An In atom (with a share of the trapped electrons; neighbours O at 2.11, 2.14 and 2.37 Å; nearest metal In at 3.08 Å; 1.81 Å from the defect) at an O vacancy (charge 0; the missing O was bonded to 2 In and 1 Ga; nearest metals In at 1.7 Å, In at 1.8 Å, Ga at 2.4 Å, Ga at 3.5 Å and In at 3.7 Å) in a-InGaZnO₄ obtained at a quenching rate of 270 K ps⁻¹ was studied in LAK on r²SCAN geometries (remark: such values missed their lab check, which had only other elements; a learned potential made the glass; includes a lasting rearrangement of the glass), where its quadrupole coupling C_Q of ¹¹⁵In equals 385 MHz and its field-gradient asymmetry η equals 0.59.